First-principles data

Compound; Space group; Case; Theory; Remark; Result
CH2OH* → CHOH* + H* on Ru(10-11); -; -; harmonic transition-state theory on rev-vdW-DF2; this method missed its lab check on barriers; "log10 k_fwd (s⁻¹) at 200 °C 10.6; log10 k_fwd (s⁻¹) at 300 °C 11.0; log10 k_fwd (s⁻¹) at 400 °C 11.4; lg(k_rev/s⁻¹) at 300 °C, site-normalised, unit coverages 7.2"
IGZO; No. 10; point defect N_O, Ga and Zn ordered in rows, charge +1, spin 1, on the O site with 2 Ga and 2 Zn at a mean 1.99 Å, about Cs symmetry, nucleus: In with 6 O at 2.14 to 2.21 Å, 4.59 Å from the atom with the most spin, mean of 2 alike; PBEsol on HSE06 geometries; this charge is never the stable one; "e²Qq/h of ¹¹⁵In 139 MHz; ∫(ρ↑ − ρ↓) dV over the atom's Voronoi cell 0.001 electrons"
reaction Ti(NH2)CpCl3* → TiCpCl3* + NH2* on N/Ti-terminated TiN(100); -; -; harmonic transition-state theory on optB88-vdW//rev-vdW-DF2; the same calculation in rev-vdW-DF2 missed its lab check on barriers; "log10 k_fwd (s⁻¹) at 200 °C -1.0; log10 k_fwd (s⁻¹) at 300 °C 1.5; log10 k_fwd (s⁻¹) at 400 °C 3.3; lg(k_rev/s⁻¹) at 300 °C, site-normalised, unit coverages 9.5"
Sr2PbGe2; No. 65; r2SCAN-relaxed structure, a < c < b; LAK + Boltzmann transport with a constant mean free path; not checked against measurements; "transverse ordinary magnetoresistance Δρ/ρ0 (three-axis mean, B × mean free path = 100 T·nm) 1.8 %; transverse ordinary magnetoresistance Δρ/ρ0 (three-axis mean, B × mean free path = 1000 T·nm) 45 %; longitudinal Lorentz-force magnetoresistance Δρ/ρ0 (three-axis mean, B × mean free path = 100 T nm) 0.40 %; longitudinal Lorentz-force magnetoresistance Δρ/ρ0 (three-axis mean, B × mean free path = 1000 T nm) 7.3 %"
aqueous cleavage of the Si-O bond of SiF2-O in the ring SiF2O(SiH2O)2 (a cluster model of strained SiO2) by water (helped by H3PO4); -; with 3 extra explicit water molecules and 1 M etchant, via an associative route; r2SCAN-D4/SMD//B3LYP-D4; "this method missed its lab check; in ωB97M-V/SMD it lies below a neighboring minimum, so is no barrier from that side"; "free energy of the hydrogen-transfer transition state TS2 with respect to the isolated reactants at 25 °C 20.9 kJ/mol; Gibbs free energy change from the isolated reactants to the third transition state (coupled Si-O cleavage and H transfer) at 25 °C 23.3 kJ/mol"
gas-phase dissociation ZrCl4(NCMe) → ZrCl4 + MeCN; -; NCMe: acetonitrile; r2SCAN-D4//ωB97X-D3(BJ); not checked against measurements; dissociation energy at 0 K 0.71 eV
clean W(110) surface; -; "reaction Hf(NEtMe)4 → Hf(NEtMe)3* + NEtMe* (Hf(NEtMe)4 = tetrakis(ethylmethylamido)hafnium) at a full inhibitor layer of pyridine (bound by pyridine → C5H4N* + ½ H2; 4.7 per nm²), 1.48 nm² surface unit cell"; r2SCAN+rVV10; "not checked against measurements; from a constrained structure, not a true saddle; the inhibitors move aside, over an unknown barrier"; "ETS relative to the separated reactants 4.52 eV; activation barrier relative to the adsorbed state 5.26 eV; shift of the transition-state energy by the inhibitor, inhibited less uninhibited surface, each at its best site 7.79 eV"
Al3Sc thermal ALD on Al/Sc-terminated Al3Sc(111) using sequential ScBr3, Al(N(CH3)2)3 and H2 pulses; -; doses: 10 Pa for 2 s then 100 Pa for 10 s then 100 Pa for 10 s, with 5 s purges; a mean-field microkinetic model on RPBE//rev-vdW-DF2 (worse than guessing on published processes); "this model missed its lab check; saturation is unsure, as dense layers rebuild the surface; no growth of Al3Sc; that may be false, as this functional puts deposition too far uphill; not yet steady"; "net Al GPC at 300 °C 0.021 atoms/nm²; net Sc GPC at 300 °C 0.0070 atoms/nm²"
aqueous Si-Ge oxidation by CH3CO3H (SiGe cluster model: SiH(SiH3)2-GeH3); -; etchant conc. 1 M, single-step oxidation, 3 added explicit H₂O; PBE0-D3(BJ)/SMD//B3LYP-D4; "this method missed its lab check; the change with temperature is unreliable; ωB97M-V's barriers for Ge and SiGe are far above those from measured etch rates"; base-10 logarithm of the per-bond Eyring rate in s⁻¹ at 80 °C and an etchant concentration of 1 mol L⁻¹ -5.6
interstitial O2 molecule in a-InZnO with In:Zn = 1:1; -; sites beside voids, averaged; HISS; "a learned potential made the glass; not checked against measurements, and a related check on crystals missed; the sites that gave a value needn't be typical"; effective two-electron correlation energy (U_eff) 0.41 eV
O vacancy with added H near the amorphous Al2O3/amorphous InGa3Zn2O8 interface; -; 0.8 Å into the a-InGa3Zn2O8 from interface 2; HISS; "one site in one model; a lower structure may be missing; the passivant doesn't stay bonded at the defect; includes a wider rearrangement of the stack; not checked against measurements"; energy of reaction for passivation, atoms referenced to H2 molecules, Fermi energy at midgap of a-InGa3Zn2O8 (negative = exothermic) -2.01 eV
baddeleyite-type hafnium oxide; -; nearest-neighbor N_O–N_O pair, charge -1, spin 1/2, on the O site with 4 Hf at a mean 2.20 Å and the O site with 4 Hf at a mean 2.20 Å, about Ci symmetry, nucleus: N with 4 Hf at 2.11 to 2.25 Å, part of the defect and with the most spin, mean of 2 alike; HSE; this charge is never the stable one; "isotropic part of the nitrogen-14 hyperfine tensor 19.0 MHz; axial part b of the ¹⁴N hyperfine interaction (A∥ = a_iso + 2b) 20.6 MHz; ¹⁴N nuclear quadrupole coupling constant 3.69 MHz; quadrupolar asymmetry parameter ηQ 0.15; ∫(ρ↑ − ρ↓) dV over the atom's Voronoi cell 0.427 electrons; Ns↑ − Ns↓ in the atom's PAW sphere 0.012 electrons"
first intermediate in the aqueous cleavage of the Si-O bond of SiF3-OGe(OH)3 (a cluster model of SiGe's oxide) by HF with H3O⁺; -; "3 further explicit waters, etchant at 1 mol/L, its parts already together, associative path; at this point: adduct"; B3LYP-D4/C-PCM; -; r(Si–O_leaving) 1.650 Å
hydroxylated β-Ga2O3(010) surface with 5.8 terminal and 5.8 bridging OH groups per nm²; -; "surface O atom (bonded to 4 Ga; 3.3 Å below the surface's top heavy atom; one of 4 alike)"; PBEsol ΔSCF on r2SCAN+rVV10 geometries; its lab check passed, but had no case like this; "O 1s core-electron binding energy (CEBE) relative to vacuum after calibration to a single measured line 535.97 eV; O 1s binding energy shift relative to the substrate peak 0.20 eV"
single gas-phase pair of neutral Mo and Ru atoms; -; lowest-lying electronic state obtained; scalar-relativistic r2SCAN; -; "E(next) − E(lowest) for the electron configurations found at R = 0.35 Å 0.80 eV; E(next) − E(lowest) for the electron configurations found at R = 0.4 Å 0.14 eV; E(next) − E(lowest) for the electron configurations found at R = 0.45 Å 0.30 eV; E(next) − E(lowest) for the electron configurations found at R = 0.5 Å 0.36 eV; E(next) − E(lowest) for the electron configurations found at R = 0.6 Å 0.04 eV; E(next) − E(lowest) for the electron configurations found at R = 0.7 Å 0.14 eV"
α-cristobalite SiO2(101) with 4.9 single silanols per nm²; -; Al atom (bonded to 3 Cl, and to O of the surface) of intact adsorbed AlCl3, coverage 0.61 per nm²; PBEsol ΔSCF on r2SCAN+rVV10 geometries; "its lab check passed, but had no case like this; its calibration, in a metal, may not carry over"; aluminum 2p3/2 ionisation energy referred to the adsorbate-free surface's vacuum level after calibration against a single measured line 80.79 eV
gas-phase reaction VCl3(OEt) → VCl3 + OEt; -; -; PBE0-D3(BJ); -; "length of the V-O bond to the dissociating ligand before dissociation 1.707 Å; total Wiberg-Mayer bond order to the leaving ligand 1.17; inverse compliance constant of the breaking bond 457 N/m; QTAIM charge of the leaving ligand in the reactant -0.38 e; electronic dissociation energy to unrelaxed fragments 357 kJ/mol"
amorphous InGaZnO_x (In/Ga/Zn molar ratio 4/1/1); -; "H atom (neighbours In at 1.83 Å (which has 4 O), Zn at 2.11 Å (4 O); nearest O at 2.58 and 2.59 Å) at interstitial H (charge -1; as H on metal; nearest metals In at 1.8 Å, Zn at 2.1 Å, In at 2.6 Å, Zn at 2.8 Å and In at 3.0 Å)"; HSE06 on r2SCAN geometries; "such values missed their lab check, which had only other elements; a learned potential made the glass; usually not the lowest form at this charge"; "²H NMR quadrupolar coupling parameter C_Q 0.051 MHz; ηQ 0.13"
the gas-phase dissociation MoCl(PMe3) → MoCl + PMe3; -; -; ωB97M-V//ωB97X-D3(BJ); not checked against measurements; dissociation energy at 0 K 1.59 eV
[Ga(C3H3O4)(H2O)5]²⁺(aq); -; "octahedral, singlet, ligand bound by 1 carboxyl O, protonated at carboxyl O; ligand, in any protonation state: malonate"; B3LYP-D4/C-PCM with no outer waters; -; "d(O–H) of the most positively charged hydrogen 0.974 Å; zero-point energy 509.4 kJ/mol; coordination number of Ga 6"
silicon; -; point defect Ni_Si, charge -1, spin 1/2, about Cs symmetry, nucleus: Si with 4 Si at 2.36 Å, 5.98 Å from the atom with the most spin, mean of 2 alike; r2SCAN on HSE06 geometries; "not the lowest state that a search found; the ground state is unsure; the isotropic part lacks core polarization"; "²⁹Si isotropic hyperfine coupling constant -24.7 MHz; A_dip(²⁹Si) (A∥ = A_iso + 2A_dip) -3.52 MHz"
otherwise clean Si(001)-2×1, with one P atom in the nearest like top site that isn't bonded to the site; -; "reaction PH2* → PH* + H* (decomposition of an adsorbed fragment; the group's H moves to a surface Si atom that is two bonds from its site, and its P atom bonds to a surface Si atom that is bonded to its site) at the two atoms of one dimer (Si-PH2 and Si-H), 2.36 nm² cell"; r2SCAN+rVV10; "not checked against measurements; a bare dimer is flat rather than buckled in some state; its electronic state is in doubt"; energy of reaction -0.22 eV
W2N; I41/amd; randomly placed Al atoms on W sites, 12.0 per 100 lattice sites, or 18% of the W sites; GGA-PBEsol; -; "density ρ 15.4 g cm⁻³; ΔV/V0 vs. the defect-free crystal with equal site count (uncertainty ≥ 0.5 percentage points) -1.3 %"
gaseous ZrCl⁻; -; triplet, anion of: zirconium monochloride; ωB97X-D3(BJ); -; "E_ZPE 0.019 eV; harmonic frequency ωe 301 cm-1"
amorphous Al2O3 with 7.2 OH per nm²; -; O atom (bonded to H and C, and to Al of the surface) of intact adsorbed tBuOH, coverage 0.90 per nm²; r2SCAN ΔSCF on r2SCAN+rVV10 geometries; "not checked against measurements; one small patch, and a learned potential made the glass; the surface is metastable, as it has a lower form"; "core-level O 1s binding-energy shift (relative to O bonded to H and C in gaseous tBuOH) 1.00 eV; initial-state part of the O 1s shift (relative to O bonded to H and C in gaseous tBuOH) 2.16 eV; final-state (screening) part of the O 1s shift (relative to O bonded to H and C in gaseous tBuOH) -1.16 eV"
amorphous InGaZnO_x (In/Ga/Zn molar ratio 1/2/1); -; "O atom (bonded to 2 Ga; 3.40 Å from the defect) at interstitial H (charge -1; as a hydroxyl; nearest metals Ga at 2.3 Å, Zn at 2.3 Å, In at 2.6 Å, Ga at 2.8 Å and Ga at 3.0 Å)"; LAK on r2SCAN geometries; "such values missed their lab check; a learned potential made the glass; it may ionize in a larger cell; metals trap two of the electrons, and in HSE06 such forms are almost never as stable as charge +1"; nuclear quadrupole coupling constant C_Q of ¹⁷O -5.28 MHz
aqueous conversion of [Mn(C3H4N2)(OH)(H2O)4]⁺ (distorted octahedral, sextet, ligand bound by 1 ring N, protonated at ring N) to [Mn(C3H4N2)(OH)(H2O)3]⁺ (trigonal bipyramidal, sextet, ligand bound by 1 ring N, protonated at ring N); -; "balanced by liquid water; ligand, in any protonation state: imidazole"; r2SCAN-D4/SMD//B3LYP-D4 with no outer waters; not checked against measurements; standard Gibbs energy change (ΔG°, 25 °C) -4.8 kJ/mol
single gas-phase pair of neutral Rh and Os atoms; -; lowest electronic state found, unrestricted calculation; scalar-relativistic r2SCAN; spin-contaminated, so the true ground state's may differ; "excess of α over β electrons at an interatomic distance of 0.4 Å 3; excess of α over β electrons at an interatomic distance of 0.8 Å 3"
isolated Cu adatom at a close-packed step edge of Mo(110); -; -; transition-state theory on RPBE with r2SCAN+rVV10's prefactor; the same calculation in r2SCAN+rVV10 missed its lab check on barriers; "jump rate per path parallel to the step at its foot, 25 °C 2.7e+07 s⁻¹; jump rate per path parallel to the step at its foot, 100 °C 2.8e+08 s⁻¹; jump rate per path parallel to the step at its foot, 250 °C 3.8e+09 s⁻¹; jump rate per path parallel to the step at its foot, 400 °C 1.7e+10 s⁻¹"
wurtzite GaN with La on 41.7% of the cation sites; -; stress-free, one quasi-random Ga28La20N48 cell; r2SCAN+rVV10; not checked against measurements; "clamped static relative permittivity perpendicular to the c axis 21.23; static k value along c at fixed strain 21.71"
reaction cyclo[CCCHCHCH]* → CHCHCHCC* on Al-terminated RuAl(100) precovered with 5.6 Cl per nm²; -; 1.07 nm² surface supercell; harmonic transition-state theory on r2SCAN+rVV10//rev-vdW-DF2; "the same calculation in rev-vdW-DF2 missed its lab check on clean surfaces' barriers; the layer rearranges into a higher form than its reference, and a lower one may exist; the search may have missed a lower arrangement of the layer"; "log10 k_fwd (s⁻¹) at 200 °C -5.5; log10 k_fwd (s⁻¹) at 300 °C -2.1; log10 k_fwd (s⁻¹) at 400 °C 0.2"
silver orthoborate; No. 155; r²SCAN geometry; HSE; "its Fermi surface is small, so slight doping could change this greatly; the lattice has imaginary phonons at 295 K in one or more functionals"; average carrier speed at the Fermi level 3.57 ×10⁵ m/s